DFT results

CdHgZn<sub>2</sub>Se<sub>2</sub>S<sub>2</sub> (No. 6) was studied in LDA (remark: doubtful: the gap is so narrow that the bands may be inverted), where its CBM effective mass equals 0.05 m_e. Al<sub>4</sub>PAs<sub>3</sub> (No. 38) was studied in r²SCAN, where its CBM effective mass equals 0.30 m_e. Within RPBE, In<sub>2</sub>TeS (No. 31) (remark: doubtful: the k-points may have missed a band edge, or a crossing of bands) is found to have a CBM effective mass of 0.24 m_e. Within LDA+U, NiHfO<sub>3</sub> (No. 148) (remark: doubtful) is found to have a CBM effective mass of 1.89 m_e. GaAl<sub>3</sub>B<sub>2</sub>N<sub>6</sub> (No. 8) was studied in PBEsol, where its CBM effective mass equals 0.42 m_e. A 2D form of BiSbTe<sub>3</sub> (No. 160) (thickness of 3 layers) was studied in PBEsol+D3(BJ), where its CBM effective mass equals 0.08 m_e. Within r²SCAN, Sr<sub>3</sub>ZrHf<sub>2</sub>O<sub>9</sub> (No. 65) is found to have a CBM effective mass of 0.50 m_e. Within PBEsol, YInAlGaO<sub>6</sub> (No. 146) is found to have a CBM effective mass of 0.32 m_e. Within LDA, a 2D form of Ga<sub>2</sub>TeSe (No. 160) (1-layer slab) is found to have a CBM effective mass of 0.15 m_e. A sheet of ZrNCl (R-3m) (2 layers) was studied in rev-vdW-DF2, where its CBM effective mass equals 0.58 m_e. Within GLLB-SC, a sheet of alpha-PtO2 (P-3m1) (1 layer) is found to have a CBM effective mass of 2.06 m_e. Within LAK, HfThSi2O8 (I-4m2) is found to have a CBM effective mass of 1.94 m_e.